MgSi2O5 (space group Cmcm, orthorhombic), (001)-oriented surface, film thickness 4.8 Å / HSE / electron affinity 3.54 eV
CaZn (space group P63/mmc), Li substituting for Zn (site 2 of 2), 1 in 16 / optPBE-vdW / density of states within about 0.4 eV of the Fermi level 0.786 states/eV per atom